Simulation summary

1. bare Ru(0001), reaction [C2H5S]* + HfCl4 → Cl* + [C2H5S]HfCl3 at a full inhibitor layer of diethyl sulfide (bound by Et2S → C2H5S* + C2H5*; 2.5 per nm²), 1.57 nm² cell: optB88-vdW//r2SCAN+rVV10 (remark: not checked against measurements; the separated products may be too high) ΔE$_{r}$ for non-interacting reactants going to non-interacting products 0.95 eV
2. the reaction Mo(C6H6)2* + O* → Mo(C6H6)* + cyclo[CH(O)CHCHCHCHCH]* on Mo(321): rev-vdW-DF2 (remark: this method puts whole depositions too far uphill) ΔE$_{rxn}$ (species adsorbed separately) 0.36 eV